compound, symmetry, case, functional, remark, result
"Ge-doped InGaZnO₄ (R3m, 25% of Zn sites substituted, 3.1×10²¹ cm⁻³)", -, "crystal with Ga and Zn in separate layers, periodic array of neutral dopants, at the undoped r2SCAN lattice, no spin-orbit coupling", TASK on r²SCAN geometries, not checked against measurements, Ω_cell × rms electron–dopant matrix element Mkk′ for k and k′ 1.12 Å⁻¹ apart at 2.69 eV from the band edge 69 eV Å³
interstitial hydrogen near the interface between amorphous HfO₂ and the underlying amorphous Al₂O₃, -, "0.8 Å into the amorphous Al2O3 from interface 2, bonded to 1 O at charge +1, bonded to 2 Hf at charge -1", r²SCAN, one site in one model; shallow levels aren't counted; its depth differs with its charge, lowest-formation-energy charge state with the Fermi level at the valence band edge of amorphous HfO₂ 1 e; charge state of lowest formation energy at the conduction band minimum of amorphous HfO₂ -1 e
single aluminum adatom at a close-packed step of Cu(100), -, -, transition-state theory on PBEsol with r²SCAN+rVV10's prefactor, the same calculation in r2SCAN+rVV10 missed its lab check on barriers, on-terrace surface-diffusion hopping rate per path at 25 °C 3700 s⁻¹; on-terrace surface-diffusion hopping rate per path at 100 °C 270000 s⁻¹; on-terrace surface-diffusion hopping rate per path at 250 °C 3.5e+07 s⁻¹; on-terrace surface-diffusion hopping rate per path at 400 °C 5.3e+08 s⁻¹
N + Na system (two neutral atoms in free space), -, "lowest electronic state found, relative to the separate atoms", scalar-relativistic CCSD(T), "not checked against measurements; less sure, as one determinant describes the pair poorly", two-body interaction energy at 2 Å separation -0.522 eV
gaseous AlF(NH2), -, name: amidofluoroaluminium, ωB97M-V//ωB97X-D3(BJ), not checked against measurements, vertical IP 8.42 eV; ionization energy (adiabatic) 7.46 eV; E(neutral) − E(anion) with both at the neutral equilibrium geometry 1.23 eV; adiabatic electron affinity 1.53 eV; negative-ion vertical detachment energy 1.80 eV
Nb on Mo's site beside a vacancy of Te in free-standing monolayer 2H-MoTe2, -, -, HSE, "such sites, shapes and spins missed their lab check", "shortest Nb–Te interatomic distance at charge -1 2.73 Å; atomic charge of Nb by Bader partitioning, total charge -1 1.12 e; shortest Nb–Te interatomic distance at charge -2 2.73 Å; atomic charge of Nb by Bader partitioning, total charge -2 1.10 e"
ordered Hf₀.₅Zr₀.₅O₂, P2₁, "Cu substituting for Hf (CuHf), an ordered alloy", r²SCAN, -, "net atomic charge of Cu from Bader analysis, defect charge state +3 1.34 e; net atomic charge of Cu from Bader analysis, defect charge state +1 1.44 e; net atomic charge of Cu from Bader analysis, defect charge state -1 1.44 e; net atomic charge of Cu from Bader analysis, defect charge state -2 1.25 e; net atomic charge of Cu from Bader analysis, defect charge state -3 0.75 e"
"NH₂/NH₃-terminated AlN(0001), with NH₂ on 3/4 and NH₃ on 1/4 of the topmost Al atoms", -, "reaction N-H* + Ru(PhEt)(Et-chd) → N-Ru(PhEt)(Et-chd·H)* (Ru(PhEt)(Et-chd) = (1-ethyl-1,4-cyclohexadiene)(ethylbenzene)ruthenium), 1.00 nm² cell", r²SCAN+rVV10, not checked against measurements; includes a surface proton's move; the polar slab has an unscreened field, ΔEr for forming the adsorbed products from the non-interacting reactants 1.64 eV
reaction CN* → C* + N* on Rh(111) precovered with 5.0 CH3C per nm², -, 1.01 nm² cell, RPBE//rev-vdW-DF2, "the barrier may be too low, as DFT didn't follow the whole path", "reaction barrier measured from the adsorbed reactant 2.17 eV; reverse activation energy relative to the separately adsorbed products 1.89 eV; TS energy shift, covered minus clean surface, gas-referenced 0.54 eV"
TaC, Fm3̄m, "Pt impurity, rich limits set by the pure elements or spontaneous vacancies, ignoring other compounds", r²SCAN, not checked against measurements, "equilibrium interstitial diffusion activation energy Q in the Ta-rich limit, measured from its lowest-energy site 7.94 eV; equilibrium interstitial diffusion activation energy Q in the C-rich limit, measured from its lowest-energy site 7.53 eV"
H-decorated O vacancy near the interface of amorphous HfO₂ on amorphous InGa₃Zn₂O₈, -, 1.4 Å into the amorphous InGa3Zn2O8 from interface 1, HISS, one site in one model; one charge is only metastable; the glass itself may hold the carrier; the passivant doesn't stay bonded at the defect; includes a wider rearrangement of the stack; its depth differs with its charge; the same calculation in HSE06 missed its lab check, +3/+2 CTL referenced to the VBM of amorphous InGa₃Zn₂O₈ 4.72 eV
CoSi₂, Fm3̄m, "unsupported 0.44-nm-thick nanosheet with (100) faces, made, 3 atomic layers, both faces Si-terminated, 300 K, current along [001]", PBEsol on rescaled r²SCAN geometries, not checked against measurements, ballistic conductance divided by width (Gb/W) 7.78 G₀/nm; G_ballistic/A 1.36 ×10¹⁵ S/m²; area-normalized ballistic conductance relative to bulk 1.69; (σ/τ)/(σ/τ)_bulk at equal constant τ 1.74
amorphous InGaZnO4 of low density (5.24 g/cm³), -, "O atom (bonded to 2 In and 1 Ga; 3.88 Å from the defect) at interstitial H (charge +1; as a hydroxyl; nearest metals Zn at 2.4 Å, In at 2.6 Å, Zn at 2.6 Å, Zn at 2.8 Å and In at 2.9 Å)", r²SCAN, such values missed their lab check; a learned potential made the glass, C_Q (e²qQ/h) of ¹⁷O 5.68 MHz; η (EFG) 0.37
"SiCl₃F/MoSi₂(101̄1) (hexagonal phase, Si termination)", -, -, detailed balance with unit sticking on optB88-vdW//rev-vdW-DF2, the same calculation in rev-vdW-DF2 missed its lab check on binding energies, log10 k_des (s⁻¹) at 200 °C 11.2; log10 k_des (s⁻¹) at 300 °C 11.9; log10 k_des (s⁻¹) at 400 °C 12.4
"amorphous multicomponent oxide with In, Ga and Zn cations in a mole ratio of 1:2:1", -, "O atom (of a hydroxyl; neighbours Ga at 1.85 Å (which has 4 O), Zn at 1.95 Å (4 O); H at 1.008 Å; 1.01 Å from the defect) at interstitial H (charge -1; as a hydroxyl; nearest metals Zn at 2.4 Å, Ga at 2.5 Å, Zn at 2.6 Å, Ga at 2.7 Å and Zn at 2.7 Å)", r²SCAN ΔSCF, "a learned potential made the glass; it may ionize in a larger cell; metals trap two of the electrons, and in HSE06 such forms are almost never as stable as charge +1; without the cell's charged background, about 0.2 eV higher per unit of positive charge", ΔBE(O 1s) relative to the O mean in the defect-free film 0.38 eV
the reaction SiH2OCH(CH2N(CH3)2)(CH3)* → dmap* + SiH2* on Ni(111), -, dmap: 1-dimethylamino-2-propoxide, optB88-vdW//rev-vdW-DF2, the same calculation in rev-vdW-DF2 missed its lab check, reaction barrier measured from the adsorbed reactant 0.81 eV
"loss of one H atom from adsorbed CHCHCHCH(C)O to the Mo(111) surface, leaving CHCCHCH(C)O* and H*", -, -, optB88-vdW//rev-vdW-DF2, not checked against measurements, energy of reaction with all species adsorbed separately 0.10 eV
gas-phase dissociative ionization e⁻ + ScCl2(OiPr) → ScCl2⁺ + OiPr + 2 e⁻, -, -, PBE0-D3(BJ)//ωB97X-D3(BJ), not checked against measurements, thermochemical threshold Eth(0 K) 12.09 eV
monoclinic HfO2, P21/c, "interstitial Mo, charge +2, spin 1, about Ci symmetry, nucleus: Mo with 6 O at 2.05 to 2.37 Å and 2 Hf at 2.56 Å, part of the defect and with the most spin", r²SCAN on HSE06 geometries, the ground state is unsure, ∫(ρ↑ − ρ↓) dV over the atom's Voronoi cell 1.532 electrons
F + As system (two neutral atoms in free space), -, lowest electronic state found, scalar-relativistic r²SCAN, -, E(next) − E(lowest) for the electron configurations found at R = 0.15 Å 0.50 eV; E(next) − E(lowest) for the electron configurations found at R = 0.2 Å 0.89 eV; E(next) − E(lowest) for the electron configurations found at R = 0.25 Å 0.95 eV; E(next) − E(lowest) for the electron configurations found at R = 0.45 Å 0.41 eV; E(next) − E(lowest) for the electron configurations found at R = 0.5 Å 0.30 eV; E(next) − E(lowest) for the electron configurations found at R = 0.6 Å 0.92 eV
the gas-phase dissociative ionization e⁻ + Mo(OH) → Mo⁺ + OH + 2 e⁻, -, -, B2GP-PLYP-D3(BJ)//ωB97X-D3(BJ), not checked against measurements, thermochemical threshold Eth(0 K) 10.62 eV
interstitial nitrogen just below the aluminum (111) surface, -, "2.0 N atoms/nm², most stable site up to 2.15 Å deep", BEEF-vdW on rescaled rev-vdW-DF2 geometries, the same calculation in rev-vdW-DF2 missed its lab check on pure metals, formation energy of absorbed N from gas-phase NH₃ with 3/2 H₂(g) as by-product (negative means exothermic) -0.04 eV; energy with respect to surface-adsorbed N 0.18 eV
"CH₃CHCH_ad → CH₃CCH_ad + H_ad on RhSi(011) (MnP-type, Si-terminated, axes b < a < c)", -, -, harmonic transition-state theory on optB88-vdW//rev-vdW-DF2, the same calculation in rev-vdW-DF2 missed its lab check on barriers, "200 °C forward rate constant, log10(k/s⁻¹) 1.5; 300 °C forward rate constant, log10(k/s⁻¹) 3.4; 400 °C forward rate constant, log10(k/s⁻¹) 4.7; 300 °C reverse rate constant per site at unit coverages, log10(k/s⁻¹) 4.9"
"Si₂Cl₆ on a Si(100)-(2×1) slab whose dimers each hold one OH and one H, with all OH on the same side of the row", -, "coverage 0.85 per nm², intact", ωB97M-V//r²SCAN+rVV10, not checked against measurements, Ead (negative values indicate attraction to the surface) -0.75 eV
Be + Au system (two neutral atoms in free space), -, "lowest electronic state found, positive if the Au end is positive", scalar-relativistic r²SCAN, -, dipole moment μ at an interatomic distance of 0.15 Å 0.26 D; dipole moment μ at an interatomic distance of 0.2 Å 0.25 D; dipole moment μ at an interatomic distance of 0.25 Å 0.16 D; dipole moment μ at an interatomic distance of 0.3 Å -1.66 D; dipole moment μ at an interatomic distance of 0.35 Å -1.84 D; dipole moment μ at an interatomic distance of 0.4 Å -1.77 D
"m-ZrO₂ (010) slab in vacuum (P21/c, 6 cation layers)", -, with 2 HCl taken up on each face per 27 Å² cell, r²SCAN+rVV10, not checked against measurements; sensitive to the arrangement of H, "magnitude of the vacuum potential step across the slab 0.00 eV; IE shift vs. bare film (from bulk Ev, avg. of both faces) 0.45 eV"
amorphous In-Ga-Zn oxide (In:Ga:Zn = 5:1:6), -, "O atom (of a hydroxyl; neighbours Zn at 1.99 Å (which has 4 O), Zn at 2.08 Å (4 O), In at 2.35 Å (6 O); H at 0.971 Å; 0.97 Å from the defect) at interstitial H (charge -1; as a hydroxyl; nearest metals Zn at 2.4 Å, Zn at 2.5 Å, In at 2.7 Å, Zn at 2.9 Å and Zn at 3.3 Å)", LAK ΔSCF on r²SCAN geometries, "a learned potential made the glass; it may ionize in a larger cell; metals trap two of the electrons, and in HSE06 such forms are almost never as stable as charge +1; without the cell's charged background, about 0.2 eV higher per unit of positive charge", ΔBE(O 1s) relative to the O mean in the defect-free film 2.54 eV
interstitial Ir in amorphous TaN, -, "relaxed from the largest voids, mean over sites", PBEsol on r²SCAN geometries, not checked against measurements; a learned potential made the glass; the glass settled further at some sites, insertion energy relative to bulk Ir 0.51 eV
"H/Si₀.₅Ge₀.₅(100)-(2×1) with two H per dimer, one on each atom", -, "surface Ge atom (bonded to H and 2 Ge, and to Al of the adsorbate; 0.2 Å above the adsorbate-free surface's top heavy atom) beside reacted AlEt3 (split into C4H10Al (on Ge) and C2H5 (on Si)), coverage 0.82 per nm²", r²SCAN+rVV10, one random arrangement of the alloy; other products may be lower, bond length d(Ge-H) 1.55 Å; smallest bond length d(Ge–Ge) 2.44 Å; maximum bond distance r_max(Ge–Ge) 2.45 Å; interatomic distance of the Ge-Al bond (substrate to adsorbate) 2.48 Å
"hydroxylated α-Al2O3(0001), with 15.3 bridging OH per nm²", -, "band of the bend of OH bonded to two Al (the 3rd highest in wavenumber of 3 such; one mode per cell) at the reacting site before the step O-H* + SiCl4 → O-SiCl3* + HCl, 1.4 nm² cell", GGA-PBEsol, "not checked against measurements; less sure, as it couples to atoms that were held; rough, from few k-points", "absolute IR intensity A per cell (E ∥ surface, both directions summed) 630 km/mol"
CO₂ adsorbed on HfN(100) exposing both Hf and N atoms, -, -, RPBE//rev-vdW-DF2, the same calculation in rev-vdW-DF2 missed its lab check on binding energies; the program warned about an electronic state, "harmonic ΔG_ads at 200 °C, 10 Pa 0.08 eV; harmonic ΔG_ads at 300 °C, 10 Pa 0.32 eV; harmonic ΔG_ads at 400 °C, 10 Pa 0.56 eV"
gaseous benzotriazole⁻, -, "doublet, anion of: benzotriazole", ωB97X-D3(BJ), more diffuse functions might bind the anion more; the ion is at best metastable, zero-point energy 2.781 eV